B2 PdCu (space group Pm-3m)
functional: r2SCAN meta-GGA
a-axis lattice constant: 2.979 Å
measured: a = 2.995 Å (CsCl type (B2))

V3GaC (space group #63), silicon at the carbon position (Si_C), substitution level 1/6
functional: r2SCAN+SOC
DOS within ~0.4 eV of E_F: 0.661 states/eV per atom

LaRu2GeN (space group #63), neutral lanthanum vacancy defect (VLa), simulation box of 30 atoms
functional: r2SCAN meta-GGA
mean outward displacement of first-shell atoms from the defect site: 0.093 Å
maximum atomic displacement in the host lattice: 0.187 Å

Pt2Al3, (11-20) film, about 8 Å thick, with Ga for the outermost Al
functional: DFT (PBEsol)
DOS within ~0.2 eV of E_F: 0.283 states/eV per atom

MoRu2Ni2 (space group #42)
functional: MS2
calculated band gap: 0.00 eV

RuAl6 (space group Cmcm), Co substituting for Ru, 1 in 4
functional: PET-OMat-S (machine-learned potential)
ΔE_sub: 0.76 eV

dinickel silicide (space group #189)
functional: r2SCAN+rVV10
ΔE_f: -0.54 eV/atom
measured: Ni2Si (Pnma): formation enthalpy = -33.6 kcal/mol, or -0.486 eV/atom (298 K)

ZrTiTa2N4 (space group Pmm2), neutral Ta-on-Ti antisite, 32-atom cell, from the pure elements
functional: DFT (PBEsol)
formation enthalpy: 1.15 eV

Sn2ZnO3 (space group Pmn21), neutral O vacancy (next to 2 Sn and 1 Zn), 24-atom cell, from the pure elements
functional: HSE06 hybrid DFT
remark: doubtful: it includes the strain energy of another functional's geometry
formation enthalpy: 3.43 eV

Si3C (space group Cmcm), (001) surface, 8.3 Å film
functional: r2SCAN meta-GGA
mean nearest-neighbour (NN) spacing: 1.858 Å
slab thickness d between the centres of the outermost atoms: 6.628 Å
minimum nearest-neighbour distance: 1.787 Å

Ti3Ta2Nb2Ru7 (space group #6), neutral ruthenium vacancy defect (VRu) (site 3 of 7), 28-atom host supercell, chemical potentials taken from the elemental phases
functional: DFT (PBEsol)
formation enthalpy: 2.33 eV

HfNbS2Te2 (space group #10), 2D sheet, 1-layer-thick film
functional: rVV10
DOS within ~0.2 eV of E_F: 0.633 states/eV per atom